DFT results

We ran r2SCAN+rVV10 on the band of the bend of OH bonded to Hf and In (one mode per cell) at the reacting site after the step Hf-O-H* + InMe3 → Hf-O-InMe2* + CH4 (earlier: HfCl4 binds at O-H and loses Cl as HCl, then H2O replaces the grafted group's Cl with OH, releasing HCl (three times)) on Q³ α-cristobalite SiO2(101) surface (4.9 SiOH nm⁻²) (1.6 nm² cell) (remark: the product may have lower forms) and found that its fraction of the band's vibrational character from the assigned motion is 59 %.